crystal & case & theory & remark & result \\
\hline
Hf$_{0.7}$Mg$_{0.3}$O$_{1.7}$ gate dielectric on monolayer WSe$_{2}$ & - & r2SCAN with hybrid band edges & a learned potential made the glass; this method failed its lab check & electron barrier 1.982 eV; hole barrier 2.342 eV \\
FeNi$_{3}$(100)/Ta$_{4}$N$_{5}$(001) stack & - & r2SCAN+rVV10 & - & work of separation 3.04 J/m²; shortest distance across 1.99 Å; contact potential 2.09 eV \\
K(110)/CaF$_{2}$(110) (fluorite structure) & - & r2SCAN+rVV10 & - & spacing 2.26 Å \\
Cmc21 K2S3(010) on Fm-3m MgS(100) & - & r2SCAN+rVV10 with HSE06 band edges & - & valence offset (film less substrate) 0.29 eV; conduction offset (film less substrate) -1.18 eV \\
CoSi$_{2}$(110)/AgInS$_{2}$(101) stack & - & r2SCAN+rVV10 & this method failed a lab check: work of separation & work of separation 1.24 J/m² \\
NbAl$_{3}$ in contact with 6H-SiC(0001) & - & r2SCAN with HSE06 band edges & this method failed its lab check & electron barrier 1.22 eV; hole barrier 1.69 eV \\
BeIr electrode on ZrO$_{2}$ & - & r²SCAN & a learned potential made the glass & work function of the parted electrode 4.219 eV; unrelaxed work of separation 3.115 J/m² \\
P63mc CdS(0001)A on Cmm2 V2MoO8(010) & - & r2SCAN+rVV10 & - & work of separation 0.50 J/m²; shortest distance across 2.41 Å; interface dipole -1.52 eV \\
NdRhO$_{3}$(100)/HfO$_{2}$(010) [Pbca] & - & r2SCAN+rVV10 with HSE06 band edges & 4f levels left out & valence offset (film less substrate) 2.05 eV; conduction offset (film less substrate) -1.70 eV \\
NbPtSi in contact with Ga$_{2}$AsSb(110) & - & r2SCAN with HSE06 band edges & this method failed its lab check & electron barrier -0.07 eV; hole barrier 0.49 eV \\
V(110)/TiC(110) (rock salt structure) & - & r2SCAN+rVV10 & - & spacing 1.23 Å \\
Hf$_{0.2}$Ti$_{0.8}$O$_{2}$ gate dielectric on monolayer MoS$_{2}$ & - & dielectric-dependent PBE0 & a learned potential made the glass; this method failed its lab check & computed insulator gap 4.806 eV \\
Pt(111)/CaZrO$_{3}$(001) (orthorhombic perovskite structure) & - & r2SCAN+rVV10 with HSE06 band edges & - & electron barrier 2.60 eV \\
I41/amd ScPO4(110) on Fm-3m CsH(100) & - & r2SCAN+rVV10 & - & work of separation 0.77 J/m²; shortest distance across 1.89 Å; interface dipole 2.63 eV \\
Ti$_{3}$Se$_{4}$(11-20)/AuSn(10-10) stack & - & r2SCAN+rVV10 & - & work of separation 0.70 J/m²; shortest distance across 2.68 Å; contact potential 0.12 eV \\
cubic ZrO$_{2}$(111)/SrGd$_{2}$O$_{4}$(100) & - & r2SCAN+rVV10 with HSE06 band edges & 4f levels left out & valence offset (film less substrate) -1.36 eV; conduction offset (film less substrate) -1.45 eV \\
ZrSiO$_{4}$(110)/TiC(100) stack & - & r2SCAN+rVV10 & an idealized interface; this method failed its lab check & inverse interface capacitance with frozen ions 2.3 m²/F; added equivalent oxide thickness with frozen ions 0.8 Å \\
Bi in place of As or P at the interface of In0.5Ga0.5P on GaAs(001) & 1.56×10¹⁴ per cm² & r²SCAN & - & energy relative to the main interface site (in place of As, in the interior of GaAs) 0.00 eV; energy relative to the main interface site (in place of As, in the seventh atomic layer of GaAs) 0.00 eV; energy relative to the main interface site (in place of As, in the third atomic layer of GaAs) 0.00 eV; energy relative to the main interface site (in place of As, in the first atomic layer of GaAs) 0.06 eV; energy relative to the main interface site (in place of P, in the second atomic layer of In0.5Ga0.5P) 0.11 eV; energy relative to the main interface site (in place of P, in the interior of In0.5Ga0.5P) 0.14 eV \\
Ti$_{5}$Si$_{3}$(10-11)/Ag$_{3}$AsSe$_{3}$(11-20) stack & - & r2SCAN+rVV10 & - & shortest distance across 2.41 Å; interface dipole -1.37 eV \\
ScAuSn(110)/CdTe(110) stack & - & r2SCAN+rVV10 & - & work of separation 1.51 J/m²; shortest distance across 2.75 Å; interface dipole 0.15 eV \\
CaCO$_{3}$(0001)/BAs(110) & - & r2SCAN+rVV10 with HSE06 band edges & - & valence offset (film less substrate) -3.23 eV; conduction offset (film less substrate) 2.14 eV \\
Fd-3m La2Hf2O7(110) on F-43m ScPdSb(110) & - & r2SCAN+rVV10 with HSE06 band edges & - & valence offset (film less substrate) -3.91 eV; conduction offset (film less substrate) 1.60 eV \\
GaSb$_{0.1875}$As$_{0.8125}$/In$_{0.125}$Al$_{0.25}$Ga$_{0.625}$As$_{0.8125}$Sb$_{0.1875}$ heterostructure, pseudomorphic on AlP$_{0.5625}$Sb$_{0.4375}$(001) & - & HSE06 + spin-orbit coupling & - & electron barrier from the first layer into the second 0.156 eV; hole barrier from the first layer into the second 0.111 eV; computed first layer's gap 0.865 eV; computed second layer's gap 1.131 eV \\
crystalline NbZr electrode on Al$_{2}$O$_{3}$ & - & r2SCAN with HSE06 band edges & a learned potential made the glass; doubtful & hole barrier 4.792 eV \\